DFT results

Na2 S4 Sb1 Sc1 (space group No. 10) | hybrid DFT (HSE06) | calculated band gap: 2.15 eV
Co3 Ti2 (space group No. 139), fixed Fe2Co3 cell | DFT (r2SCAN) | calculated band gap: 0.00 eV
Li2SnF6 (space group P-31m) | RS-DDH | calculated band gap: 10.45 eV
Mg2 P2 Sr1 (space group No. 164) | B3LYP | calculated band gap: 2.69 eV
Mg1 Mo1 N2 (space group No. 194), (0001)-plane biaxial strain: +3%, cell clamped out of plane | hybrid DFT (HSE06) | calculated band gap: 0.74 eV
Al1 C1 O1 Sc1 (space group No. 186) | HSE12s | calculated band gap: 2.23 eV
Al1 Ga1 In2 Se1 Te3 (space group No. 8) | hybrid DFT (HSE06) | calculated band gap: 0.83 eV
Ba2RuRhGe2 (space group P-4m2), +1% uniaxial strain along [100] | PBEsol+DMFT | calculated band gap: 0.00 eV
Ag2 O2 Sr1 (space group No. 15) | hybrid DFT (HSE06) | calculated band gap: 2.83 eV
Mg2LaNbO6 (space group I4/m) | DFT (PBEsol) | calculated band gap: 1.31 eV
GaB4As3PSb (space group P1), -1.6% uniaxial strain along [100] | SG4 | calculated band gap: 0.70 eV
O4 P1 Rb2 Tl1 (space group No. 44) | hybrid DFT (HSE06) | calculated band gap: 5.05 eV